the reaction SiH2* → SiH* + H* on Si-terminated HfSi(210) (axes b < c < a) by optB88-vdW//rev-vdW-DF2 (remark: not checked against measurements) → ΔEr (each adsorbed species calculated separately) 0.31 eV
gaseous RuCl4, name: ruthenium tetrachloride by ωB97M-V//ωB97X-D3(BJ) (remark: not checked against measurements) → VDE of the anion 5.01 eV
the reaction CH2N* → CH2* + N* on Si/Ti-terminated C54-TiSi2(131) (axes a < b < c) by harmonic transition-state theory on optB88-vdW//rev-vdW-DF2 (remark: the same calculation in rev-vdW-DF2 missed its lab check on barriers) → log10 k_fwd (s⁻¹) at 200 °C -1.2, log10 k_fwd (s⁻¹) at 300 °C 1.3, log10 k_fwd (s⁻¹) at 400 °C 3.0, log10 of the reverse rate coefficient in s⁻¹ per surface site at 300 °C, for unit coverages of the reacting species -4.5
pseudomorphic Zn overlayer on Ta(100) by PBEsol (remark: the same calculation in r2SCAN+rVV10 missed its lab check on wetting) → incremental formation energy per atom of layer 1 vs. unstrained bulk metal (negative values indicate wetting) -0.74 eV, incremental formation energy per atom of layer 2 vs. unstrained bulk metal -0.07 eV, incremental formation energy per atom of layer 3 vs. unstrained bulk metal 0.02 eV, γ(1 ML/substrate) − γ(bare substrate), with μ_metal = E_bulk -1.09 J m-2, −E_ads per atom for the first monolayer, relative to free atoms (positive = bound) 2.32 eV, ΔE_bury per atom (first ML beneath one substrate layer) 1.50 eV
gaseous ZnCpEt, name: (cyclopentadienyl)(ethyl)zinc by B2GP-PLYP-D3(BJ)//ωB97X-D3(BJ) (remark: not checked against measurements) → vertical ionization energy 8.59 eV, adiabatic ionisation potential (AIP) for forming the rearranged cation 8.11 eV
the aqueous conversion of [Zn(C3H5NO2S)(H2O)2] (distorted trigonal bipyramidal, singlet, ligand bound by 1 amine N, 1 carboxyl O and 1 thiol S) to [Zn(C3H5NO2S)(H2O)4] (octahedral, singlet, ligand bound by 1 amine N and 1 thiol S), balanced by liquid water; ligand, in any protonation state: L-cysteinate by r2SCAN-D4/SMD//B3LYP-D4 with no outer waters (remark: not checked against measurements) → ΔG° at 25 °C 8.4 kJ/mol
Mo(CO)6 on the Si(100)-(2×1):H surface, one H on every dimer atom, molecular adsorption, coverage 0.85 nm⁻² by HSE06-D3//r2SCAN+rVV10 (remark: not checked against measurements) → E_ads (negative for stable adsorption) -0.55 eV
a-InGaZnO4 model prepared by cooling at 270 K/ps, O atom (bonded to 2 In and 1 Ga; 3.63 Å from the defect) at an O vacancy holding one H (charge +1; as H on metal; the missing O was bonded to 2 In and 2 Ga; nearest metals Ga at 1.8 Å, In at 2.1 Å, Ga at 2.3 Å, In at 2.5 Å and In at 3.6 Å) by r²SCAN (remark: such values missed their lab check; a learned potential made the glass) → ¹⁷O NMR quadrupolar coupling parameter C_Q 5.07 MHz, η (EFG) 0.29
otherwise H-terminated 4H-SiC(000-1) with bilayer steps, reaction C3H8(g) → CH(CH3)2* + H* (dissociative adsorption) at two neighbouring atoms of a step's edge (bare Si and bare Si), slab model with a 2.62 nm² lateral cell by r2SCAN+rVV10 (remark: a structure isn't fully relaxed; its electronic state is in doubt) → ZPE correction to the apparent activation barrier, measured from the separated reactants -0.17 eV, zero-point energy correction to the adsorption energy before reaction 0.00 eV, zero-point energy correction to the reaction energy from the separated reactants to the product -0.06 eV
HF-adsorbed a-HfO2 (5.0 HF/nm², initially bare surface), periodic surface cell, 1.20 nm² in area by r2SCAN+rVV10 (remark: a rebuilt layer, which a real surface needn't reach; one patch of a glass that a learned potential made) → VBM of the upper half of the slab vs. vacuum -6.83 eV, conduction band edge of the slab's upper half on the absolute (vacuum) scale -2.54 eV
Si DB with three O nearest neighbours near the Si(001)/SiO2 interface (model #2), 2.6 Å into the amorphous SiO2 from interface 1, total charge 0, reaction: Si• + HF → Si-F + H by r2SCAN + transition-state theory with a kT/h prefactor (remark: one path at one site in one model; the released atom ends up bonded, not free; the reactants have a lower arrangement; not checked against measurements) → log10 of the forward rate constant (s⁻¹) from the ZPE-corrected barrier at 125 °C 9.9, log10 of the forward rate constant (s⁻¹) from the ZPE-corrected barrier at 400 °C 11.4
gas-phase dissociative electron attachment e⁻ + AsH2(NHtBu) → AsH(NHtBu) + H⁻ by CCSD(T)//ωB97X-D3(BJ) (remark: not checked against measurements) → 0 K thermochemical threshold energy 2.14 eV
gas-phase dissociative electron attachment e⁻ + SeHPh → SePh + H⁻ by r2SCAN-D4//ωB97X-D3(BJ) (remark: not checked against measurements) → 0 K thermochemical threshold energy 2.31 eV
gas-phase dissociative electron attachment e⁻ + SnMe3(NHMe) → SnMe2(NHMe)⁻ + CH3 by ωB97M-V//ωB97X-D3(BJ) (remark: not checked against measurements) → 0 K thermochemical threshold energy 1.21 eV
otherwise H-terminated Si(001)-(2×1), reaction SiH4(g) → SiH3* + H* (dissociative adsorption; SiH3 goes to the Ge atom and H to the Si atom) at the two atoms of one dimer (bare Si and bare Ge), slab model with a 2.36 nm² lateral cell by transition-state theory on HSE06-D3(BJ)//r2SCAN+rVV10 (remark: r2SCAN+rVV10 missed its lab check on barriers) → base-10 logarithm of the per-site rate (s⁻¹, per free site) of barrier crossing from the gas at 1 Torr and 400 °C 3.6, base-10 logarithm of the per-site rate (s⁻¹, per free site) of barrier crossing from the gas at 1 Torr and 600 °C 3.5, base-10 logarithm of the per-site rate (s⁻¹, per free site) of barrier crossing from the gas at 1 Torr and 800 °C 3.5, base-10 logarithm of the per-site rate (s⁻¹, per free site) of barrier crossing from the gas at 1 Torr and 1000 °C 3.5, log10 of the rate coefficient in s⁻¹ for crossing the barrier out of the adsorbed state at 400 °C 9.9, log10 of the rate coefficient in s⁻¹ for crossing the barrier out of the adsorbed state at 600 °C 10.4
hexagonal Ru (P63/mmc), vacancy-assisted aluminum migration, on the Ru sublattice, in a pair with one Ru vacancy by r²SCAN → Bader charge on Al at the saddle point 2.05 e, magnetic moment of Al at the transition state 0.0 μ_B, saddle-point relaxation volume -1.8 Å^3, shortest Al–Ru separation in the transition-state geometry 2.46 Å
tetragonal Hf3Si2 (P4/mbm) by rev-vdW-DF2 → harmonic formation enthalpy at 298 K -0.785 eV per atom
adsorbed TaCl5 + adsorbed H → adsorbed TaCl4 + adsorbed HCl on Si-terminated TaSi2(10-12) by r2SCAN+rVV10//rev-vdW-DF2 (remark: this method puts whole depositions too far uphill) → ΔEr (each adsorbed species calculated separately) 1.17 eV
reaction HCl* → Cl* + H* on Si-terminated CoSi2(111) precovered with 8.1 Cl per nm², slab area 1.12 × 10⁻¹⁴ cm² per cell by RPBE//rev-vdW-DF2 (remark: the surface itself rearranges; the barrier may be too high, as the path starts above the reactants' lowest state) → energy barrier for the surface reaction from the adsorbed initial state 2.57 eV, reverse reaction barrier with respect to separately adsorbed products 1.26 eV
Me-amd ligand loss from AlH(Me-amd)* to give AlH* and Me-amd* on the (111) surface of nickel, Me-amd: N,N'-dimethylacetamidinate by harmonic transition-state theory on optB88-vdW//rev-vdW-DF2 (remark: the same calculation in rev-vdW-DF2 missed its lab check on barriers) → log10 k_fwd (s⁻¹) at 200 °C 9.9, log10 k_fwd (s⁻¹) at 300 °C 10.7, log10 k_fwd (s⁻¹) at 400 °C 11.2, log10 of the reverse rate coefficient in s⁻¹ per surface site at 300 °C, for unit coverages of the reacting species 11.8
bare NiAl(110), O atom (bonded to H and C) of intact adsorbed EtCOOH, coverage 1.08 per nm² by PBEsol ΔSCF on r2SCAN+rVV10 geometries (remark: not checked against measurements) → core-level O 1s binding-energy shift (relative to O bonded to H and C in gaseous EtCOOH, after adding the adsorbate-free surface's work function) -1.59 eV
surface reaction MoOF3_ads → MoF3_ads + O_ads on single-crystal Mo(110) by r2SCAN+rVV10//rev-vdW-DF2 (remark: this method puts whole depositions too far uphill) → ΔEr (each adsorbed species calculated separately) -0.48 eV
gas-phase dissociative ionization e⁻ + AlMe(AsH3) → Al(AsH3)⁺ + CH3 + 2 e⁻ by ωB97M-V//ωB97X-D3(BJ) (remark: not checked against measurements) → 0 K thermochemical threshold energy 8.22 eV
gaseous CoCp⁻, quartet, anion of: (cyclopentadienyl)cobalt by r2SCAN-D4//ωB97X-D3(BJ) (remark: the doublet is spin-contaminated, so the true gap may differ much; a structure keeps a stray imaginary mode) → electronic energy of the doublet relative to the quartet 0.35 eV